DFT results

compound  space group  case  method  nearest-neighbor Mo-N distance (charge state +3) [Å]  off-centre displacement of the Mo atom at charge +3 [Å]  nearest-neighbor Mo-N distance (charge state +2) [Å]  off-centre displacement of the Mo atom at charge +2 [Å]  nearest-neighbor Mo-N distance (charge state +1) [Å]  off-centre displacement of the Mo atom at charge +1 [Å]
wurtzite GaN  P6₃mc  substitutional molybdenum impurity at the gallium site (Mo_Ga)  DD-RSH-CAM  1.84  0.03  1.90  0.05  1.96  0.07